Computed values

At the DFT (r2SCAN) level, an In atom (with a share of the trapped electrons; neighbours O at 2.09, 2.23, 2.31 and 2.59 Å; nearest metal Zn at 2.50 Å; 4.33 Å from the defect) at interstitial H (charge -1; as a hydroxyl; nearest metals Ga at 2.5 Å, Zn at 2.6 Å, Ga at 2.6 Å, In at 2.8 Å and Ga at 3.0 Å) in a-InGaZnO₄ (cooling rate 270 K/ps) (remark: a learned potential made the glass; metals trap two of the electrons, and in HSE06 such forms are almost never as stable as charge +1; includes a lasting rearrangement of the glass) shows a s-electron gain inside the atomic sphere vs. the same atom with no defect of 0.25.

According to DFT (r2SCAN), an In atom (with a share of the trapped electrons; neighbours O at 2.11, 2.18, 2.26 and 2.40 Å; nearest metal In at 3.18 Å; 1.63 Å from the defect) at an O vacancy (charge 0; the missing O was bonded to 2 In and 1 Ga; nearest metals In at 1.6 Å, In at 1.8 Å, In at 2.7 Å, Ga at 2.8 Å and Ga at 3.4 Å) in amorphous In-Ga-Zn oxide (In:Ga:Zn = 2:1:1) (remark: a learned potential made the glass) has a s-electron gain inside the atomic sphere vs. the same atom with no defect of 0.09.